DFT results

DFT (r2SCAN) run on ordered Hf1.5Ti1.5Si2 in Amm2 finished: average distance between Ti and its 4 nearest neighbours = 2.651 Å
DFT (r2SCAN) run on ordered GaSe0.5S0.5 in R-3m, neutral gallium-on-sulfur antisite, calculated in a cell of 32 atoms (remark: doubtful: the moment doesn't fit the electron count, so bands are partly filled on this k-mesh) finished: M_tot per cell = 0.778 μB, maximum atom-resolved spin moment = 0.144 μB
hybrid DFT (HSE06) run on Co2La2Si in R-3m, neutral missing silicon atom, vs. pure elements, 35 atoms/cell (remark: doubtful: it includes the strain energy of another functional's geometry) finished: defect formation energy = 3.88 eV
DFT-PBEsol run on Co2Fe5Ni in Pm, neutral missing iron atom (next to 6 Fe and 2 Ni), calculated in a cell of 32 atoms finished: density of electronic states g(E) within roughly 0.4 eV on either side of the Fermi level = 1.004 states/eV per atom, near-EF spin polarization = -43.51 %, M_tot per cell = 65.33 μB, maximum atom-resolved spin moment = 2.753 μB
DFT (LDA) run on delta-Cr, scandium at a substitutional site (12-fold site), 1 out of 32 (remark: doubtful: it includes the strain energy of another functional's geometry) finished: substitution energy E_sub = 2.22 eV
DFT (r2SCAN) run on BaS3Sn(010) slab in Pnma, t_film = 3.9 Å finished: CBM depth below vacuum = 3.57 eV
DFT-PBEsol run on Ag6Cu in R-3 finished: frequency of the lowest Γ-point optical mode (negative values denote imaginary frequencies) = 92.53 cm-1
DFT-PBEsol run on PScZr2 in Cmcm finished: ΔEf = -0.88 eV atom⁻¹
hybrid DFT (HSE06) run on Mg3RhAl3Si2 in P31m, neutral Si vacancy, 54-atom cell (remark: doubtful) finished: density of electronic states g(E) within roughly 0.4 eV on either side of the Fermi level = 0.257 states/eV per atom
GAM run on GaZr2 in P63/mmc finished: density of electronic states g(E) within roughly 0.2 eV on either side of the Fermi level = 0.942 states/eV per atom
HSE06+D3 run on Bi2Te3 in R3m finished: calculated direct band gap = 0.710 eV, hole eff. mass (directional harmonic avg.) = 0.224 mₑ [measured: Bi2Te3 (R-3m): smallest direct gap 0.18 eV, hole mass 0.2 m_e (300 K)]
hybrid DFT (HSE06) run on C3Nb2Ti2(001) slab in C2/m, t_film = 15.8 Å finished: work function = 3.30 eV
N12 run on CoCrGe in Cmcm finished: magnetic moment per atom = 0.81 Bohr magnetons per atom
SCAN+rVV10 run on AlAs4Ga7P4 in R3m, neutral missing arsenic atom (site 1 of 4), vs. pure elements, 48 atoms/cell (remark: doubtful: it includes the strain energy of another functional's geometry) finished: defect formation energy = 3.50 eV
DFT-PBEsol run on Co8Sc4TiZr3 in Pm-3m finished: speed of sound (shear waves, polycrystal) = 3.030 km s⁻¹, Debye temperature from elastic wave velocities = 412.5 K
r²SCAN+D4 run on C2CuRb in P42/mmc, strontium at the rubidium position, 1 out of 8 finished: substitution energy E_sub = -0.69 eV